{"formula": "Mg₃RhPt₂", "sg": "P3̄m1", "xc": "r2SCAN+SOC", "remark": "doubtful: it includes the strain energy of another functional's geometry", "ΔEf [eV per atom]": -0.77}
{"formula": "NiAg₂Cu₄", "sg": "Cm", "xc": "MS-PBEl", "remark": "doubtful: it includes the strain energy of another functional's geometry", "ΔEf [eV per atom]": 0.13}